Formula	Symmetry	Case	Theory	Remark	Result
monoclinic SnGe$_{11}$	No. 6	neutral missing Ge atom ($\mathrm{V_{Ge}}$) (site 9 of 11), 24-atom cell	GGA-PBEsol	-	density of states N(E) averaged over approximately E$_{F}$ ± 0.4 eV 0.283 states/eV per atom
cubic MoPd$_{12}$	No. 204	-	LAK	-	density of states N(E) averaged over approximately E$_{F}$ ± 0.4 eV 1.096 states/eV per atom
L12 TiIr$_{3}$	-	-	DFT-LDA	-	density of states N(E) averaged over approximately E$_{F}$ ± 0.4 eV 0.749 states/eV per atom
trigonal Zr$_{3}$VIn$_{2}$C$_{2}$	No. 156	P at the C position ($\mathrm{P_{C}}$) (next to 3 V and 3 Zr), 1 in 8	SCAN+rVV10	doubtful: the cells may be in different spin or electronic states, so their differences needn't come from the stated change	density of states N(E) averaged over approximately E$_{F}$ ± 0.4 eV 0.407 states/eV per atom; total spin moment m$_{s}$ of the cell 2.279 μB